First-principles data

1. the gas-phase protolysis Rh(C2H4)2(acac) + HCl → Rh(C2H4)2Cl + Hacac, Hacac: acetylacetone (enol), acac: acetylacetonate: transition-state theory with Eckart tunneling on r2SCAN-D4//ωB97X-D3(BJ) (remark: the same calculation in ωB97M-V missed its lab check on rates) log₁₀[k∞(100 °C)/(cm³ molec⁻¹ s⁻¹)] -15.5, log₁₀[k∞(200 °C)/(cm³ molec⁻¹ s⁻¹)] -14.9, log₁₀[k∞(300 °C)/(cm³ molec⁻¹ s⁻¹)] -14.5, log₁₀[k∞(400 °C)/(cm³ molec⁻¹ s⁻¹)] -14.3
2. N2H4* dissociation to 2 NH2* on the Ir(111) surface covered with 3.9 NH per nm², A = 1.03 nm²: r2SCAN+rVV10//rev-vdW-DF2 (remark: the same calculation in rev-vdW-DF2 missed its lab check on clean surfaces' barriers; the layer has a lower arrangement that the search missed; the search may have missed a lower arrangement of the layer) ETS − EIS, with the adsorbed reactant as initial state 0.40 eV, transition-state energy relative to the separately adsorbed products 1.37 eV, change in apparent activation energy relative to the clean surface, both measured from the gas phase 0.61 eV
3. rock-salt scandium monosulphide (Fm-3m), geometry optimized at the r²SCAN level: hybrid DFT (HSE06) G/A (ballistic) across (001) 0.808 ×10¹⁵ S/m², G/A (ballistic) across (110) 0.883 ×10¹⁵ S/m², G/A (ballistic) across (111) 0.914 ×10¹⁵ S/m²
4. wurtzite GaN (P63mc), B on Ga's site next to a vacancy of Ga, net spin 2 μB at charge +1 and 3 μB at charge 0: hybrid DFT (HSE06) (remark: the same atoms are lower as another defect; may be a broken-symmetry spin state; the spin is unsure; such values missed their lab check) full width at half maximum of the emission band at 0 K for electron capture at charge +1 0.31 eV
5. gas-phase ligand exchange Ru(C2H5)Cp(CO)2 + SiCl4 → RuCpCl(CO)2 + SiCl3CH2CH3: PBE0-D3(BJ)//ωB97X-D3(BJ) (remark: not checked against measurements; part of the path wasn't followed, so the barrier may be higher) enthalpy of the singlet transition state relative to the separated reactants at 298 K 141.5 kJ mol⁻¹
6. a-InGaZnO4, O atom (bonded to 2 In, 1 Ga and 1 Zn; 2.94 Å from the defect) at interstitial H (charge -1; as a hydroxyl; nearest metals Zn at 2.4 Å, Zn at 2.6 Å, In at 2.8 Å, In at 2.8 Å and In at 2.9 Å): DFT (r2SCAN) (remark: such values missed their lab check; a learned potential made the glass; it may ionize in a larger cell; metals trap two of the electrons, and in HSE06 such forms are almost never as stable as charge +1) ¹⁷O C_Q 1.73 MHz, quadrupolar asymmetry parameter ηQ 0.49
7. gas-phase dissociation Hguan → (CH3)2NC(NH)NCH(CH3)2 + iPr, parent molecule: N,N'-diisopropyl-N'',N''-dimethylguanidine: B2GP-PLYP-D3(BJ)//ωB97X-D3(BJ) (remark: not checked against measurements) BDE(0 K) 3.33 eV
8. slab model of the orthorhombic Pbcn ZrO2 (100) surface (free-standing, 2 cation layers), indexed with a = 5.0 Å, b = 5.6 Å, c = 5.2 Å, no adsorbates: r2SCAN+rVV10 (remark: not checked against measurements; the Pbcn crystal isn't quite a minimum; the film left that phase as it relaxed, and what it became depends on the search) cation layer 1 effective coordination number (layers numbered from the surface, mean of top and bottom) 4.9
9. oxygen vacancy near the a-SiO2/a-InGaZnO4 interface (model 2), 3.2 angstroms inside the InGaZnO4 (amorphous) from interface 1: HISS (remark: one site in one model; the glass itself may hold the carrier; a nearby site is lower; a lower state of another sort isn't counted; a lower structure may be missing; the same calculation in HSE06 missed its lab check) E(+2/0) − EV, with EV of amorphous InGaZnO4 2.73 eV
10. Si3N4(0001) (β phase, NH2: 6.0 nm⁻², NH: 6.0 nm⁻²), Ti atom (bonded to 4 O, and to N of the surface) of intact adsorbed Ti(OiPr)4, adsorbed at an areal density of 0.67/nm²: PBEsol ΔSCF on r2SCAN+rVV10 geometries (remark: its lab check passed, but had no case like this; its calibration, in a metal, may not carry over; less sure, as electrons probably drifted into a level that the hole pulls down; less sure for a transition metal in a compound) Ti 2p3/2 binding energy (referenced to the vacuum level of the adsorbate-free surface, calibrated to one measured line) 460.84 eV
11. isolated neutral S–Cr diatomic system, collision: head-on, energy: CM frame, electronic state: lowest found: scalar-relativistic Hartree-Fock (remark: not checked against measurements) r_min(E = 1000 eV) 0.4643 Å, r_min(E = 3000 eV) 0.3052 Å
12. isolated neutral Na–Tc diatomic system, state: lowest found, energy reference: free atoms: scalar-relativistic Hartree-Fock (remark: not checked against measurements) E_int at R = 1.1 Å 59.50 eV, E_int at R = 1.2 Å 40.69 eV, E_int at R = 1.3 Å 27.84 eV, E_int at R = 1.4 Å 19.20 eV, E_int at R = 1.5 Å 13.73 eV, E_int at R = 1.6 Å 9.754 eV
13. hydroxylated α-Al2O3(0001) (15.3 bridging OH/nm²), band of the O-H stretch of hydrogen-bonded OH bonded to two Al and Hf (2 modes per cell) at the reacting site after the step O-H* + HfI4 → O-HfI3* + HI, simulation cell of 1.4 nm²: rev-vdW-DF2 (remark: the product may have lower forms) average bond length for the stretching mode 1.000 Å
14. amorphous multicomponent oxide with In, Ga and Zn cations in a mole ratio of 1:1:2, Zn atom (bonded to 4 O; 3.81 Å from the defect) at an O vacancy holding one H (charge -1; as H on metal; the missing O was bonded to 3 In and 1 Zn; nearest metals Zn at 1.9 Å, In at 2.2 Å, In at 2.6 Å, In at 3.1 Å and Zn at 3.7 Å): LAK on r2SCAN geometries (remark: such values missed their lab check; a learned potential made the glass; metals trap two of the electrons, and in HSE06 such forms are almost never as stable as charge +1; includes a lasting rearrangement of the glass) ⁶⁷Zn NQCC (C_Q) -14.7 MHz
15. loss of one Cl atom from adsorbed SiH2Cl to the Co/Si-terminated CoSi(100) surface, leaving SiH2* and Cl*: harmonic transition-state theory on RPBE//rev-vdW-DF2 lg(k_fwd/s⁻¹) at 200 °C 11.5, lg(k_fwd/s⁻¹) at 300 °C 11.7, lg(k_fwd/s⁻¹) at 400 °C 11.9, 300 °C reverse rate constant per site at unit coverages, log10(k/s⁻¹) 12.3
16. OH-terminated α-cristobalite SiO2(101) (single silanols, 4.9 OH/nm²), reaction O-H* + Ru(EtCp)2 → O-Ru(EtCp)* + EtCpH (Ru(EtCp)2 = bis(ethylcyclopentadienyl)ruthenium) at a full inhibitor layer of (dimethylamino)trimethylsilane (bound by SiMe3(NMe2) + H* → SiC3H9* + C2H7N; 2.5 per nm²), lateral cell area 1.63 nm², under 10 Pa of gas: transition-state theory on HSE06-D3(BJ)//r2SCAN+rVV10 (remark: not checked against measurements; a higher saddle may lie on the way; with estimated vibrations) lg(r_net / s⁻¹) per site, competing pathways excluded, T = 150 °C -44.7, lg(r_net / s⁻¹) per site, competing pathways excluded, T = 250 °C -36.8, lg(r_net / s⁻¹) per site, competing pathways excluded, T = 350 °C -31.4
17. the reaction Rh(Me-amd)(CO)2* → Rh(Me-amd)(CO)* + CO* on Si-terminated MnP-type RhSi(011) (axes b < a < c), Me-amd: N,N'-dimethylacetamidinate: rev-vdW-DF2 (remark: this method puts whole depositions too far uphill) reaction energy with each species adsorbed separately -0.14 eV
18. surface reaction MoO(NH2)Cl2(ads) → MoOCl2(ads) + NH2(ads) on Mo/N-terminated β-Mo2N(001): RPBE//rev-vdW-DF2 ETS − EIS, with the adsorbed reactant as initial state 1.31 eV
19. Hf0.5Zr0.5O2 in the tetragonal P42/nmc structure with Pb replacing 6.25% of the cations, charge-balanced by vacancies on 3.12% of the O sites, fully relaxed Hf15Zr15Pb2O62 supercell, one special quasi-random structure: DFT (LDA) (remark: the same calculation in r2SCAN+rVV10 missed its lab check; the tetragonal cell is distorted, and is tetragonal only on average) direction-averaged clamped-strain static permittivity 29.3, smallest principal component of the clamped static dielectric tensor 25.7, ε2^S (static, ε1^S ≤ ε2^S ≤ ε3^S, principal values) 27.8, largest principal static dielectric constant at fixed strain 34.4
20. CuZrGeAs (P4/nmm), geometry optimized at the r²SCAN level: hybrid DFT (HSE06) vF (Fermi-surface average) 8.38 ×10⁵ m/s
21. NiAl (Pm-3m), in biaxial tension in (100), equal strains in the plane, free along its normal: DFT-PBEsol (remark: past the first instability in r2SCAN) mean in-plane true stress σ∥ (biaxial ε = 20%) 28.7 GPa, mean in-plane true stress σ∥ (biaxial ε = 22%) 29.4 GPa, mean in-plane true stress σ∥ (biaxial ε = 24%) 29.7 GPa, mean in-plane true stress σ∥ (biaxial ε = 26%) 29.6 GPa, mean in-plane true stress σ∥ (biaxial ε = 28%) 29.3 GPa, mean in-plane true stress σ∥ (biaxial ε = 30%) 28.8 GPa
22. oxygen vacancy in amorphous indium–gallium–zinc oxide (In:Ga:Zn atomic ratio 4:2:3), average over sites: HSE06 (relaxed in HSE06) (remark: a learned potential made the glass; not checked against measurements) Ea,min (single vacancy hop, q = +2) 0.60 eV
23. an O vacancy holding one H in amorphous In-Ga-Zn oxide (In:Ga:Zn = 5:1:3), mean over sites: DFT (r2SCAN) (remark: a learned potential made the glass; not checked against measurements; leaves out levels buried in the valence band, so may be too shallow; some of its traps are shallow in r2SCAN, and may ionise in a larger cell) filled KS defect level referenced to the conduction-band minimum, charge -1 -0.12 eV
24. an O vacancy near the interface of amorphous Al2O3 on amorphous InGa3Zn2O8, 1.1 Å into the amorphous InGa3Zn2O8 from interface 1: DFT (r2SCAN) (remark: one site in one model; shallow levels aren't counted; a lower structure may be missing) most stable charge state over the full EF range of the a-InGa3Zn2O8 bandgap 2 e
25. the reaction cyclo[CH2CHCHCHCHCH]* → C6H6* + H* on Si-terminated tetragonal WSi2(112): harmonic transition-state theory on optB88-vdW//rev-vdW-DF2 (remark: the same calculation in rev-vdW-DF2 missed its lab check on barriers) lg(k_fwd/s⁻¹) at 200 °C 7.0, lg(k_fwd/s⁻¹) at 300 °C 8.3, lg(k_fwd/s⁻¹) at 400 °C 9.3, 300 °C reverse rate constant per site at unit coverages, log10(k/s⁻¹) 4.5
26. the gas-phase abstraction MoOF4 + SiCl3 → MoOF3 + SiCl3F: r2SCAN-D4//ωB97X-D3(BJ) (remark: the same calculation in ωB97M-V missed its lab check on activation energies; part of the path wasn't followed, so the barrier may be higher) transition-state enthalpy at 298 K (relative to the separated reactants, doublet path) -22.7 kJ/mol
27. CoAl(110) slab with one W atom substituted at the Co site 2.1 Å below its Al/Co-terminated surface: BEEF-vdW on rescaled rev-vdW-DF2 geometries (remark: the same calculation in rev-vdW-DF2 missed its lab check on pure metals) formation energy of substitutional W on the Co site, referenced to solid W and ferromagnetic solid Co 2.09 eV, energy of segregation from the corresponding site 4.1 Å deep to this site (negative if favorable) -0.88 eV
28. dissociation of adsorbed AlBrCl3 into adsorbed AlBrCl2 and an adsorbed Cl atom on Al-terminated γ-TiAl(110): harmonic transition-state theory on r2SCAN+rVV10//rev-vdW-DF2 (remark: the same calculation in rev-vdW-DF2 missed its lab check on barriers; DFT didn't follow the whole path; the slab's lower magnetic state isn't used) lg(k_fwd/s⁻¹) at 200 °C 1.3, lg(k_fwd/s⁻¹) at 300 °C 3.4, lg(k_fwd/s⁻¹) at 400 °C 4.8, 300 °C reverse rate constant per site at unit coverages, log10(k/s⁻¹) 0.6
29. elemental silicon (Si), B_{Si}–Co_{i}, charge 0, spin 1, about C3v symmetry, nucleus: Si with 4 Si at 2.36 to 2.39 Å and 1 Co at 2.79 Å, 2.79 Å from the atom with the most spin, mean of 3 alike: DD-PBE0 on HSE06 geometries site spin magnetisation (Voronoi-cell integration) 0.007 electrons
30. nitrogen dangling bond backed by two silicon atoms in the vicinity of the interface between a nitrided SiO2 film and (001)-oriented silicon, 1.9 Å into the amorphous SiO2 from interface 2, total charge 0, reaction: N-H → bare N + H on a nearby anion: DFT (r2SCAN) (remark: one path at one site in one model; not checked against measurements) forward energy barrier 3.09 eV, backward barrier 0.64 eV, total-energy change from initial to final state 2.44 eV
31. isolated Ca atom dissolved in a-SiOC (9% C, no H), charge: +2, configurational average over supercells: DFT (r2SCAN) (remark: the glass is a bond-switching model) atoms-in-molecules charge of Ca in the pre-migration state 1.72 e, net spin moment at the start of migration 0 Bohr magnetons, closest-atom distance from Ca at the starting site for migration 2.36 Å, strain energy of the glass in the initial state of migration 1.21 eV
32. a-HfO2 (6.7 OH/nm²), reaction O-H* + HfCp2Me2 → O-Hf(C5H5)2Me* + CH4 (HfCp2Me2 = bis(cyclopentadienyl)dimethylhafnium) at a full inhibitor layer of butanethiol (bound by BuSH + OH* → C4H9S* + H2O; 3.3 per nm²), supercell area of 1.19 nm²: optB88-vdW//r2SCAN+rVV10 (remark: not checked against measurements; a surface atom is drawn up, over an unknown barrier; one patch of a glass that a learned potential made; the separated products may be too high) ΔE, separated reactants → separated products -0.96 eV